DFT results

At the WC level, Hf2Rh2GaAl (space group P-6m2) shows a mean density of states in a window of roughly ±0.2 eV centred on EF of 0.711 states/eV per atom. According to vdW-DF2, CoIr2Ta (space group Amm2, No. 38) (keeping the MoIr2Co lattice) has a mean density of states in a window of roughly ±0.2 eV centred on EF of 0.576 states/eV per atom. According to r²SCAN, NO2SiY (space group Imma, No. 74) has a calculated Eg of 2.9 eV. At the PET-OMat-S (machine-learned potential) level, BaBi4CaMn4 (space group Pm, No. 6) (remark: not the ground state) shows a cell volume per atom of 27 A^3/atom.